When Te at the O position in m-hafnium dioxide (charge +1, spin 1/2, on the O site with 3 Hf at a mean 2.08 Å, about C1 symmetry, nucleus: Hf with 6 O at 2.02 to 2.26 Å and 1 Te at 2.93 Å, 2.93 Å from the atom with the most spin) is calculated with PBEsol on HSE06 geometries (remark: this charge is never the stable one; the isotropic part lacks core polarization), the A_iso(¹⁷⁷Hf) is 13.6 MHz and the ¹⁷⁷Hf dipolar HFC A_dip (A∥ = A_iso + 2A_dip) is 1.82 MHz.